Simulation summary

NiAs-type AlAs [P63/mmc], Zr substituting for Al, 1 in 18 by LDA (remark: doubtful) => N(E) within ~0.4 eV of EF 0.188 states/eV per atom
SrLa3Rh8 [R3m] by r²SCAN => N(E) within ~0.4 eV of EF 0.748 states/eV per atom
Fe13Ge3 [No. 221], Pt_Fe center (site 1 of 4), 1 in 26 by WC => N(E) within ~0.4 eV of EF 0.989 states/eV per atom, electron spin polarization in an energy window around EF -0.21 %, cell spin magnetic moment 45.79 Bohr magnetons, max. atomic spin moment ms 2.373 Bohr magnetons
HfTiN2 [No. 166], Ti_Hf^0 center, 28-atom cell by HSE06 => N(E) within ~0.4 eV of EF 0.338 states/eV per atom
Ta3Mo [No. 2], Ta_Mo^0 center, 32-atom cell by PBEsol => N(E) within ~0.4 eV of EF 1.071 states/eV per atom
Y5HfP6 [No. 12] by r²SCAN => N(E) within ~0.4 eV of EF 0.160 states/eV per atom
L10 VIr [No. 123], Ni_Ir center, 1 in 16 by PBEsol => N(E) within ~0.4 eV of EF 1.032 states/eV per atom
Hf4TaSe10 [P-1], La substituting for Hf (site 1 of 2), 1 in 8 by optB86b-vdW => N(E) within ~0.4 eV of EF 0.243 states/eV per atom
MgAuIn [No. 189] by OFR2 => N(E) within ~0.4 eV of EF 0.312 states/eV per atom
Rh5InAl4 [P4/mmm], Tl substituting for Al (site 1 of 2), 1 in 16 by r2SCAN+SOC => N(E) within ~0.4 eV of EF 0.262 states/eV per atom
Hf2Ni3Cu4 [No. 12], Zr_Hf center, 1 in 8 by LDA => N(E) within ~0.4 eV of EF 0.540 states/eV per atom
Fr3Bi [No. 225], Sn_Bi center, 1 in 8 by PBEsol => N(E) within ~0.4 eV of EF 0.578 states/eV per atom
BaMgPt2In [I-4m2] by r²SCAN => N(E) within ~0.4 eV of EF 0.456 states/eV per atom
CuAuO2 [No. 11] by rev-vdW-DF2 => N(E) within ~0.4 eV of EF 0.433 states/eV per atom
Cs4CuNi3As4 [No. 1] by PBEsol => N(E) within ~0.4 eV of EF 0.603 states/eV per atom, formation energy referenced to the C2/m phases of CsCuAs and CsNiAs 1.871 meV atom⁻¹
β-W-type Nb3In by optB88-vdW => N(E) within ~0.4 eV of EF 1.334 states/eV per atom
Sr2Ag3Zn [No. 69], Mg_Zn center, 1 in 6 by r2SCAN+SOC => N(E) within ~0.4 eV of EF 0.498 states/eV per atom
Ca4AsP7 [No. 8] by r2SCAN+rVV10 => N(E) within ~0.4 eV of EF 0.175 states/eV per atom
La3TiSb5 [No. 193] by optPBE-vdW => N(E) within ~0.4 eV of EF 0.393 states/eV per atom
Ni12Sn3Bi [No. 123], Zn_Ni center (site 3 of 5), 8.33% Zn by r2SCAN+rVV10 => N(E) within ~0.4 eV of EF 0.668 states/eV per atom
TaWN2 [No. 7] by r²SCAN => N(E) within ~0.4 eV of EF 0.353 states/eV per atom, formation energy referenced to the I41md phases of WN and TaN -3.005 meV atom⁻¹
CoAuSn2 [No. 164], Cu_Au center, 16.7% Cu by r²SCAN => N(E) within ~0.4 eV of EF 0.551 states/eV per atom
Pt4SSe7 [P3m1], Rh substituting for Pt (site 4 of 4), 1 in 12 by optB88-vdW => N(E) within ~0.4 eV of EF 0.194 states/eV per atom
NbMoO5 [No. 129] by r2SCAN+D3(BJ)-ATM+SOC => N(E) within ~0.4 eV of EF 0.320 states/eV per atom
Y5Si3 [No. 193], Mn_Si center, 1 in 12 by r²SCAN => N(E) within ~0.4 eV of EF 0.610 states/eV per atom, electron spin polarization in an energy window around EF -6.27 %, cell spin magnetic moment 0.350 Bohr magnetons, max. atomic spin moment ms 3.697 Bohr magnetons
PdNi2B [No. 63], Cl_B center, 1 in 6 by r2SCAN+SOC => N(E) within ~0.4 eV of EF 0.768 states/eV per atom
CaAu10Ag2 [No. 2], Zn_Ag center, 1 in 4 by HISS => N(E) within ~0.4 eV of EF 0.227 states/eV per atom
CaScCu2Ge2 [No. 164], V_Sc^0 center, 24-atom cell by WC => N(E) within ~0.4 eV of EF 0.368 states/eV per atom
Y8AsP3Te4 [No. 166], La_Y center (next to 1 As, 2 P and 3 Te), 1 in 16 by PBEsol => N(E) within ~0.4 eV of EF 0.352 states/eV per atom
tungsten hemiboride [No. 140], N_B center, 1 in 8 by r2SCAN+SOC => N(E) within ~0.4 eV of EF 0.484 states/eV per atom
Zr5Ni2 [No. 15] by r²SCAN => N(E) within ~0.4 eV of EF 1.072 states/eV per atom
AgBF5 [No. 85], O_F center (2-fold site), 5% O by r2SCAN-L => N(E) within ~0.4 eV of EF 0.274 states/eV per atom